First-principles data

DFT-r2SCAN gives Sb_Te (site 3 of 4) in monoclinic Zn₃Hg₂SeTe₄ (space group Cm) (1 in 12) a unit-cell edge length a of 7.586 Å, a b lattice parameter of 4.383 Å, a lattice parameter c of 18.16 Å, a mean distance between the dopant and its 4 nearest neighbours of 2.615 Å and a change in cell volume per atom of -0.519 %. DFT-PBEsol predicts that monoclinic Ag₂Y₃Si₄ (space group C2/m) (remark: without LO-TO splitting) has an ω_max(Γ) of 421 cm⁻¹. DFT-PBEsol predicts that vanadium incorporated on the iron sublattice in cubic FeBaO₃ (space group Pm-3m) (1 in 7) has a D(E) averaged from about 0.4 eV below to about 0.4 eV above E_F of 0.234 states/eV per atom, a spin polarization near the Fermi level of -33.01 %, a cell spin magnetic moment of 21.23 Bohr magnetons and a highest spin moment of any atom of 2.784 Bohr magnetons. SCAN predicts that Ge7C (space group R3m) (under -1.6% of biaxial strain in the (111) plane) has a D(E) averaged from about 0.4 eV below to about 0.4 eV above E_F of 0.095 states/eV per atom. rev-vdW-DF2 predicts that a tetragonal AlGaSrS₄(100) slab (space group P4/nbm) (11.0 Å film) has an electron affinity of 3.94 eV. HISS+SOC gives a tetragonal Al₃Ni₂Ta(110) slab (space group P4/mmm) (4.0 Å film) (remark: doubtful) a D(E) averaged from about 0.2 eV below to about 0.2 eV above E_F of 0.350 states/eV per atom. DFT-r2SCAN predicts that tetragonal Al₄Pt₂RhRu (space group P4mm) has a unit-cell edge length a of 3.072 Å and a lattice parameter c of 11.68 Å. DFT-PBEsol predicts that a 2D sheet of Sn₃S₄Se₂ has an electron affinity of 5.22 eV. MACE-MPA-0+D3(BJ) (machine-learned potential) gives Ge_Al (site 2 of 3) in monoclinic Al₃Ga₃ScN₇ (space group Cm) (1 in 9) an energy of substitution of 2.36 eV. PBEsol+DMFT gives W substituting for Ta in TaRhAl2 (space group P4/mmm) (1 in 8) a max. long-lived d moment (PM state) of 0.051 Bohr magnetons and a highest instantaneous on-site magnetic moment of the d electrons of 1.107 Bohr magnetons. HISS predicts that tetragonal PdRhBaSb₂ (space group P4/nmm) has a calculated E_gap of 0.00 eV. DFT-r2SCAN gives Ba_Mg (6-fold site) in trigonal Nb₆Mg₃O₁₁ (space group P-3m1) (1 in 6) an energy of substitution of 2.99 eV. HSE12s gives As substituting for Se (site 4 of 4) in Mo3ReSe8 (space group Imm2) (1 in 16) a D(E) averaged from about 0.4 eV below to about 0.4 eV above E_F of 0.141 states/eV per atom. TM predicts that Sn_Mg (12-fold site) in tetragonal Al₂Mg₆Ba (space group P4/mmm) (1 in 48) (remark: doubtful: it includes the strain energy of another functional's geometry) has an energy of substitution of -0.71 eV. PET-OMat-S (machine-learned potential) gives a tetragonal In₄Rh₅Mn(110) slab (space group P4/mmm) (6.7 Å film) a surface energy σ of 1.16 J/m². SCAN+rVV10 gives a monoclinic Cd₅S₂Se₂Te(010) slab (space group Cm) (6.4 Å film) an electron affinity of 4.01 eV.